First-principles data

Task: estimate the rev-vdW-DF2 result for CCHCO on the (111) surface of iridium precovered with 4.8 CH3C species per nm² (1.03 nm² cell).
Answer: q_ads (Bader) -0.64 e, Δφ on adsorption 0.25 eV and harmonic ν_max of the adsorbate 3024 cm^-1

Task: estimate the transition-state theory on rev-vdW-DF2//r2SCAN+rVV10 result for SiCl4 adsorbed on H-terminated Si(100)-(2×1), one H per surface dimer atom (1.18 nm² cell, gas at 10 Pa) (remark: not checked against measurements).
Answer: log10 of the equilibrium fractional coverage of the molecular (non-dissociated) precursor state at 250 °C, ignoring its reactions -9.6

Q: What does G0W0 from r2SCAN + r2SCAN relaxation energies give for C at an interstitial site in GaAl7N8 in Cm, monoclinic (an ordered alloy) (remark: a lower state may be missing; the host's gap may be too narrow; not converged with the cell's size; not checked against measurements)?
A: The transition level ε(2+/+) measured from the VBM is 2.15 eV, the transition level ε(+/0) measured from the VBM is 3.16 eV, the transition level ε(0/-) measured from the VBM is 3.88 eV and the transition level ε(-/2-) measured from the VBM is 4.79 eV.

Task: estimate the ωB97X-D3(BJ) result for gaseous PhPO3H2⁻ (doublet, anion of: phenylphosphonic acid) (remark: the ion is at best metastable).
Answer: R_C–H 1.096 Å

Q: What does r2SCAN+rVV10 give for rutile TiO2 with 2 Al for Ti and 1 O vacancy in 16 formula units (lowest arrangement found, (110) film strained 50% of the way to the lattice of RuO2, space group Cm) (remark: not checked against measurements; the rutile cell can't hold a distortion that may lower it; for one orientation of the dopants)?
A: The avg. bond distance for Al is 1.910 Å, the min. Al bond length is 1.887 Å, the effective coordination number (ECoN) of Al is 6, the maximum Al displacement from the ideal position is 0.07 Å, the avg. bond distance for Ti is 1.939 Å and the min. Ti bond length is 1.760 Å.

Q: What does GGA-PBEsol give for the perovskite polymorph of LaScO3 ((110) film at -2% biaxial strain, space group Pnma, pseudocubic axes a ≤ b, single domain at 0 K and fixed strain) (remark: not checked against measurements)?
A: The smallest eigenvalue of the static dielectric tensor is 27.8, the middle eigenvalue of the static dielectric tensor is 28.6 and the maximum static dielectric eigenvalue ε_max is 30.6.

Q: What does r2SCAN+rVV10 give for ZrO2 + 6.25 at.% Si (cation basis), orthorhombic Pbca, antipolar (clamped to the polar phase's (111) plane at +1% biaxial strain, in its own lowest orientation, one quasi-random Zr30Si2O64 cell)?
A: The cell volume per cation is 33.85 Å^3 and the average in-plane stress (positive = tensile, negative = compressive) is 4.8 GPa.

Q: What does r2SCAN ΔSCF give for the metal atom (of those within 4 Å) whose 1s level changes most at interstitial H (charge +1) in In-Ga-Zn oxide (amorphous, 2:1:3 metal atomic ratio) (remark: not checked against measurements; a learned potential made the glass; without the cell's charged background, about 0.2 eV higher per unit of positive charge)?
A: The In 3d ⟨ΔE_b⟩ over 4 In sites (zero at the mean In binding energy of the film without defects) is 0.11 eV, the lowest In 3d chemical shift from the mean indium binding energy in the defect-free film (4 sites where the atom is indium) is -0.49 eV and the highest In 3d core-level shift among 4 In sites, relative to the mean In 3d binding energy of the defect-free film is 0.55 eV.

Q: What does PBE0-D3(BJ) on r2SCAN+rVV10 geometries give for the reaction Si-CH3 + NH3 → Si-NH2 + CH4 of one molecule with one Si-CH3 bond in amorphous carbon-doped silicon oxide (SiCOH) with a methyl/Si molar ratio of one third (represented by Si30C10O55H30) (at one 1.83 Å bond picked as typical, with the attacked Si bonded to 3 O and 1 C, and the leaving C to 3 H and 1 Si at angles of 109°, 111° and 112° to the bond) (remark: barely checked against measurements; the glass is a bond-switching model; probably about 0.2 eV too low, to judge by coupled cluster on molecules)?
A: The transition-state energy relative to the gas-phase molecule and pristine glass is 2.27 eV and the transition-state energy above the molecule's lowest state beside the bond is 2.65 eV.

Task: estimate the r2SCAN+rVV10 result for EtOH adsorbed on Ge(100)-(2×1), with one H on each dimer atom (coverage 0.78 per nm², intact).
Answer: distortion energy of the surface on adsorption 0.01 eV, adsorbate distortion energy 0.01 eV, adsorbate-surface interaction energy E_int at the adsorbed geometry -0.37 eV and nonlocal vdW term of the adsorption energy -0.20 eV

Task: estimate the CCSD(T)//ωB97X-D3(BJ) result for the gas-phase dissociative electron attachment e⁻ + dmap → (CH3)2NCH2C(O)CH3 + H⁻ (parent molecule: 1-dimethylamino-2-propoxyl radical) (remark: not checked against measurements).
Answer: 0 K thermochemical threshold energy -0.17 eV

Task: estimate the LAK on r2SCAN geometries result for an O atom (neighbours Zn at 1.93 Å (which has 4 O), Zn at 2.09 Å (4 O), In at 2.18 Å (4 O), In at 2.23 Å (6 O); 3.15 Å from the defect) at an O vacancy (charge 0; the missing O was bonded to 2 In and 1 Ga; nearest metals In at 1.7 Å, In at 1.8 Å, Ga at 2.4 Å, Ga at 3.5 Å and In at 3.7 Å) in a-InGaZnO4 (cooling rate 270 K/ps) (remark: such values missed their lab check; a learned potential made the glass; includes a lasting rearrangement of the glass).
Answer: nuclear quadrupole coupling constant C_Q of ¹⁷O 2.21 MHz and electric field gradient asymmetry parameter 0.50

Q: What does rev-vdW-DF2 give for a 6-atom Ru cluster on monolayer WSe2 (unreacted with the surface) (remark: the same calculation in r2SCAN+rVV10 missed its lab check; its magnetic state differs between methods)?
A: The energy of the heaped or upright form less the flat-lying form is -1.54 eV.

Task: estimate the LDA result for wurtzite-type GaN with boron substituted on 16.7% of the cation sites ((0001) film at +2% biaxial strain, one quasi-random Ga40B8N48 cell, single domain) (remark: not checked against measurements).
Answer: stiffness matrix element C11 331 GPa, stiffness matrix element C12 97 GPa, stiffness matrix element C13 95 GPa, stiffness matrix element C33 414 GPa and stiffness matrix element C44 109 GPa

Q: What does PBE0-D3(BJ)//ωB97X-D3(BJ) give for the gas-phase dissociation InH3(OMe2) → InH2(OMe2) + H (remark: not checked against measurements)?
A: The bond dissociation energy at 0 K is 3.00 eV.

Q: What does ωB97M-V//ωB97X-D3(BJ) give for the TaCl3Br⁺ + Br dissociation channel of the isolated, rearranged TaCl3Br2⁺ ion (remark: not checked against measurements)?
A: The E_diss at 0 K is 0.43 eV.

Q: What does TASK on r2SCAN geometries give for diamond-structure Ge (Fd-3m) in which Ga replaces 1.85% of the atoms (N_Ga = 8.1×10²⁰ cm⁻³) (periodic array of neutral dopants, at the undoped r2SCAN lattice, no spin-orbit coupling, conduction band edge taken at L) (remark: not checked against measurements)?
A: The E_V − E_F is 0.397 eV and the ε_c − ε_F is 1.140 eV.

Q: What does r²SCAN give for interstitial C in β-Si3N4 in P63/m (net spin 0 μB at charge +4 and 1 μB at charge +3) (remark: a lower electronic state was found; an unsure charge correction; one charge would lose its carrier to a band; the carrier changes its orbital on the way; such barriers missed their lab check, and real ones can be far lower)?
A: The classical hole capture barrier at charge +3 from the configuration coordinate diagram is 0.64 eV and the non-radiative hole-capture barrier by Marcus theory, starting from charge state +3 is 0.62 eV.

Task: estimate the r2SCAN with HSE06 band edges result for La substituting for Sn in rutile SnO2 (remark: a further charge may be stable; this method missed its lab check).
Answer: highest thermodynamically stable charge state 0.00 e and lower end of the stable charge-state range -1 e

Task: estimate the ωB97X-D3(BJ) result for gaseous ClCN⁻ (doublet, anion of: cyanogen chloride).
Answer: zero-point vibrational energy (ZPVE) 0.162 eV

Q: What does rev-vdW-DF2 give for Hf(CH3)Cp adsorbed on Si-terminated HfSi(210) (axes b < c < a)?
A: The q_ads (Bader) is 0.27 e, the work-function difference between the surface with and without the adsorbate, one adsorbate per 1.07 nm² is -0.72 eV and the harmonic ν_max of the adsorbate is 3147 cm^-1.

Q: What does rev-vdW-DF2 give for the Mo3Al(210) surface in Pm-3n, cubic (outer planes as cut: Mo/Al/Mo/AlMo4 at depths of 0.0/0.6/1.1/1.7 Å) (remark: not checked against measurements)?
A: The WF is 4.2 eV.

Q: What does harmonic transition-state theory on rev-vdW-DF2 give for the transfer of one hydrogen atom from adsorbed Mo(NH)Cl3 to the Mo/N-terminated β-Mo2N(001) surface to leave adsorbed MoNCl3 (remark: this method missed its lab check on barriers; the program warned about an electronic state)?
A: The log10 of the forward rate constant in s⁻¹ at 200 °C is 3.3, the log10 of the forward rate constant in s⁻¹ at 300 °C is 5.1 and the log10 of the forward rate constant in s⁻¹ at 400 °C is 6.3.

Task: estimate the r2SCAN+rVV10 result for the reaction O-Hf(C5H5)(NMe2)2* + H2O → O-Hf(C5H5)(NMe2)(OH)* + HNMe2 (co-reactant's ligand exchange; following O-H* + HfCp(NMe2)3 → O-Hf(C5H5)(NMe2)2* + HNMe2; the grafted Hf is bonded to one O of the surface) on amorphous Ta2O5 with 4.7 OH per nm² (1.27 nm² cell) (remark: not checked against measurements; one patch of a glass that a learned potential made).
Answer: pre-reaction adsorption energy, negative when bound -0.82 eV and reaction energy at the most stable site found, from separated reactants to separated products -1.15 eV

Q: What does ωB97M-V//ωB97X-D3(BJ) give for the gas-phase dissociative ionization e⁻ + Mo(MeCp)(CO) → Mo(MeCp)⁺ + CO + 2 e⁻ (remark: not checked against measurements; far from the other functionals; a ground state's spin is unsure)?
A: The 0 K thermochemical threshold energy is 7.68 eV.

Task: estimate the HSE06 result for Ti substituting for Hf in HfZrO4 in Pc, monoclinic (polar orthorhombic phase, Hf and Zr in alternate (001) planes, charge -1, spin 1/2, about C1 symmetry, nucleus: Zr with 7 O at 2.05 to 2.25 Å, 3.42 Å from the atom with the most spin) (remark: hardly checked against measurements for such a metal; the isotropic part lacks core polarization).
Answer: Zr-91 spin-dipolar hyperfine constant A_dip (A∥ = A_iso + 2A_dip) 0.22 MHz

Task: estimate the HSE06 result for a Si dangling bond (backed by two O and one Si) near the interface of SiO2 on Si(111) (1.4 Å into the amorphous SiO2 from interface 1, total charge +1, reaction: Si-H + H on an anion → bare Si + H2) (remark: one path at one site in one model; the reactants have a lower arrangement; this method missed its lab check).
Answer: forward reaction barrier 0.75 eV and ΔE = E_final − E_initial 0.20 eV

Task: estimate the r2SCAN+rVV10 result for the 8-cation-layer unsupported (100) slab of anatase TiO2 (space group I41/amd) (2×1 cell, with 4 × (O replaced by NH) on each face per 72 Å² cell) (remark: not checked against measurements).
Answer: out-of-plane distance between metal-ion layers 1 and 2, numbered from each free surface and averaged over the two 1.704 Å, out-of-plane distance between metal-ion layers 2 and 3, numbered from each free surface and averaged over the two 1.998 Å, out-of-plane distance between metal-ion layers 3 and 4, numbered from each free surface and averaged over the two 1.820 Å and out-of-plane distance between metal-ion layers 4 and 5, numbered from each free surface and averaged over the two 1.956 Å

Q: What does optB86b-vdW on r2SCAN geometries give for Si diffusion by exchange with a vacancy in TaN in P-6m2, hexagonal (on Ta's site, paired with a vacancy of Ta) (remark: not checked against measurements; a structure wasn't relaxed in its final electronic state)?
A: The binding energy of the solute–vacancy pair (positive values mean binding) is 1.03 eV.

Task: estimate the ωB97M-V//ωB97X-D3(BJ) result for gaseous Ru(CO)4(thf)⁺ (cation of: tetracarbonyl(tetrahydrofuran)ruthenium).
Answer: ground-state multiplicity 2

Q: What does r²SCAN give for an O vacancy near the interface of La-doped HfO2/SiO2 on Si(001) (0.2 Å into the amorphous HfO2 from interface 2, the first interface of SiO2 with HfO2, total charge +1, reaction: H in the O vacancy → the vacancy + H on a nearby anion) (remark: one path at one site in one model; not checked against measurements)?
A: The forward reaction barrier is 1.81 eV, the E_a,rev is 0.06 eV and the ΔE = E_final − E_initial is 1.75 eV.

Task: estimate the detailed balance with unit sticking on rev-vdW-DF2 result for NO* on Cu(111) (remark: this method missed its lab check on binding energies).
Answer: log10 k_des (s⁻¹) at 200 °C 3.5, log10 k_des (s⁻¹) at 300 °C 5.7 and log10 k_des (s⁻¹) at 400 °C 7.2